{"formula": "reaction MoH2Cp2* → MoH2(cyclo[CCHCHCHCH])(Cp)* + H* on Mo(321) precovered with 10.8 H per nm²", "case": "slab area 1.67 × 10⁻¹⁴ cm² per cell", "xc": "r²SCAN+rVV10//rev-vdW-DF2", "remark": "the same calculation in rev-vdW-DF2 missed its lab check on clean surfaces' barriers; an adsorbate's ring lies on the surface, and has nearly left its metal", "activation energy from the adsorbed reactant [eV]": 0.40}
{"formula": "cleavage of HCOOH* into HCOO* and H* on the (111) face of rhodium predosed with 2.5 Me-amd per square nanometre", "case": "1.57 nm² cell, Me-amd: N,N'-dimethylacetamidinate", "xc": "RPBE//rev-vdW-DF2", "activation energy from the adsorbed reactant [eV]": 0.77, "reverse activation energy relative to the separately adsorbed products [eV]": 0.82}
{"formula": "the reaction Hf(NH3)Cl* → Hf(NH2)Cl* + H* on Hf/N-terminated HfN(100)", "xc": "optB88-vdW//rev-vdW-DF2", "remark": "the same calculation in rev-vdW-DF2 missed its lab check; the barrier may be too low, as DFT didn't follow the whole path", "activation energy from the adsorbed reactant [eV]": 0.30}
{"formula": "the reaction SiIN(CH3)2* → N(CH3)2* + SiI* on Si-terminated Mo5Si3(110)", "xc": "RPBE//rev-vdW-DF2", "activation energy from the adsorbed reactant [eV]": 0.95}
{"formula": "reaction AlH* → Al* + H* on Al-terminated D023-ZrAl3(110)", "xc": "r²SCAN+rVV10//rev-vdW-DF2", "remark": "the same calculation in rev-vdW-DF2 missed its lab check", "activation energy from the adsorbed reactant [eV]": 0.52}
{"formula": "CHCHCCHCCH* → CHCHCCHCC* + H* on Ir(100)", "xc": "RPBE//rev-vdW-DF2", "activation energy from the adsorbed reactant [eV]": 0.98}
{"formula": "AlH(CH₃)₂* dissociation to Al(CH₃)₂* and H* on the Al/Ir-terminated IrAl(110) surface at a preadsorbed CH₃ coverage of 7.8 nm⁻²", "case": "slab area 1.02 × 10⁻¹⁴ cm² per cell", "xc": "rev-vdW-DF2", "remark": "this method missed its lab check on clean surfaces' barriers; an adsorbed state may be short-lived; the surface itself rearranges; the layer rearranges into a higher form than its reference, and a lower one may exist", "activation energy from the adsorbed reactant [eV]": 0.84, "reverse activation energy relative to the separately adsorbed products [eV]": 1.35}
{"formula": "elementary step Ru(CH₂CHCHCH₂)(CO)₃* → Ru(CO)₃* + CH₂CHCHCH₂* over Ru(0001) in the presence of 7.5 preadsorbed CO species per nm²", "case": "slab area 1.59 × 10⁻¹⁴ cm² per cell", "xc": "rev-vdW-DF2", "remark": "this method missed its lab check on clean surfaces' barriers; the saddle has no imaginary mode on a rigid slab", "activation energy from the adsorbed reactant [eV]": 1.42, "Ea,app (from the gas-phase reactant) [eV]": -1.72}
{"formula": "reaction Si2Cl6* → 2 SiCl3* on Ni-terminated δ-Ni2Si(100) (axes b < a < c) precovered with 1.9 PF3 per nm²", "case": "slab area 1.05 × 10⁻¹⁴ cm² per cell", "xc": "RPBE//rev-vdW-DF2", "remark": "close to its periodic image, so may depend on the cell's size; only an estimate, as no saddle converged; the reactant is unbound in this method, so this means little", "activation energy from the adsorbed reactant [eV]": 1.33}
{"formula": "the reaction CH3NCH2* → CH3NCH* + H* on Sc/Si-terminated ScSi(010) (axes c < a < b)", "xc": "rev-vdW-DF2", "remark": "this method missed its lab check", "activation energy from the adsorbed reactant [eV]": 0.72, "Ea,app (from the gas-phase reactant) [eV]": -1.02}
{"formula": "the reaction CHOH* → CH* + OH* on Al/Cu-terminated θ-CuAl2(101)", "xc": "RPBE//rev-vdW-DF2", "activation energy from the adsorbed reactant [eV]": 0.33}
{"formula": "the reaction SiH2I2* → SiHI2* + H* on Ni/Si-terminated NiSi(111) precovered with 0.6 iPr-dad per nm²", "case": "1.54 nm² cell, iPr-dad: 1,4-diisopropyl-1,4-diazabutadiene", "xc": "rev-vdW-DF2", "remark": "this method missed its lab check on clean surfaces' barriers; an adsorbed state may be short-lived; a lower path, on which other bonds change too, may exist; further bonds break past the saddle", "activation energy from the adsorbed reactant [eV]": 1.18}
{"formula": "the reaction Si2Cl6* → SiCl2SiCl3* + Cl* on Si-terminated IrSi(011) (axes b < a < c) precovered with 5.1 F per nm²", "case": "1.57 nm² cell", "xc": "optB88-vdW//rev-vdW-DF2", "remark": "the same calculation in rev-vdW-DF2 missed its lab check on clean surfaces' barriers; the saddle has no imaginary mode on a rigid slab", "activation energy from the adsorbed reactant [eV]": 1.48, "Ea,app (from the gas-phase reactant) [eV]": 0.72}
{"formula": "reaction CN* → C* + N* on Al/Co-terminated CoAl(110) precovered with 4.4 N per nm²", "case": "slab area 0.91 × 10⁻¹⁴ cm² per cell", "xc": "optB88-vdW//rev-vdW-DF2", "remark": "the same calculation in rev-vdW-DF2 missed its lab check on clean surfaces' barriers; the surface itself rearranges", "activation energy from the adsorbed reactant [eV]": 1.98, "ΔΔE_TS (covered − clean, each vs. gas phase) [eV]": 0.27}
{"formula": "Rh(C₂H₄)₂* → Rh(C₂H₄)* + C₂H₄* step on a mixed Al/Rh-terminated RhAl(110) slab carrying 4.0 co-adsorbed Al(CH₃) per nm²", "case": "slab area 1.01 × 10⁻¹⁴ cm² per cell", "xc": "rev-vdW-DF2", "remark": "this method missed its lab check on clean surfaces' barriers; an adsorbed state may be short-lived", "activation energy from the adsorbed reactant [eV]": 0.70}
{"formula": "the reaction AlF2I* → AlFI* + F* on Al-terminated NiAl(100)", "xc": "RPBE//rev-vdW-DF2", "activation energy from the adsorbed reactant [eV]": 0.46, "Ea,app (from the gas-phase reactant) [eV]": -1.66}
{"formula": "CH₃NC(CH₃)NCH(a) → CH₂NC(CH₃)NCH(a) + H(a) on RuAl(110)-Al/Ru", "xc": "RPBE//rev-vdW-DF2", "activation energy from the adsorbed reactant [eV]": 0.95}
{"formula": "the reaction SiFCH3* → CH3* + SiF* on Si-terminated ZrSi2(021) (axes c < a < b)", "xc": "optB88-vdW//rev-vdW-DF2", "remark": "the same calculation in rev-vdW-DF2 missed its lab check", "activation energy from the adsorbed reactant [eV]": 1.39}
{"formula": "reaction NO* → N* + O* on Al/Cu-terminated η2-CuAl(001) (axes b < c < a)", "xc": "optB88-vdW//rev-vdW-DF2", "remark": "the same calculation in rev-vdW-DF2 missed its lab check", "activation energy from the adsorbed reactant [eV]": 0.13}
{"formula": "elementary step SiH₃CH₃* → CH₃* + SiH₃* on the Si-terminated tetragonal MoSi₂(112) slab bearing 5.6 I per nm²", "case": "slab area 1.24 × 10⁻¹⁴ cm² per cell", "xc": "RPBE//rev-vdW-DF2", "remark": "the surface itself rearranges; the barrier may be far too high, as the path may not begin at the reactant's lowest pose; the layer rearranges into a higher form than its reference, and a lower one may exist; the search may have missed a lower arrangement of the layer; the reactant is unbound in this method, so this means little", "activation energy from the adsorbed reactant [eV]": 3.20}
{"formula": "splitting of adsorbed SiH₃Cl into adsorbed SiH₂Cl and one hydrogen adatom on Si-terminated NbSi₂(101̄2) with silicon predeposited at an areal density of 13.7 atoms/nm²", "case": "slab area 1.53 × 10⁻¹⁴ cm² per cell", "xc": "r²SCAN+rVV10//rev-vdW-DF2", "remark": "the same calculation in rev-vdW-DF2 missed its lab check on clean surfaces' barriers; the layer has a lower arrangement that the search missed", "activation energy from the adsorbed reactant [eV]": 0.49, "Ea,app (from the gas-phase reactant) [eV]": 0.10}